First-principles data

When Ba8F2Ir (space group C2/m, no. 12) is calculated with r2SCAN+rVV10, the d ln M/d ln V is -0.48 and the bulk modulus is 11.6 GPa. We ran r²SCAN on CaNiY2 (space group P4/mmm, no. 123) and found that its d ln M/d ln V is 3.57 and its bulk modulus is 42.4 GPa. We ran r2SCAN+U on Mg2NiO8Ta2 (space group C2/c, no. 15) and found that its d ln M/d ln V is -0.03 and its bulk modulus is 158 GPa. When MgMn6P4 (space group P-6m2, no. 187) is calculated with r²SCAN, the d ln M/d ln V is 1.44 and the bulk modulus is 116 GPa.